Computed values

compound & symmetry & functional & computed largest gap near EF [eV] & computed electronic gap between occupied and empty levels [eV] \\
\hline
K2LaO6I & Fm-3m & DFT-HSE06 & 4.333 & 4.333 \\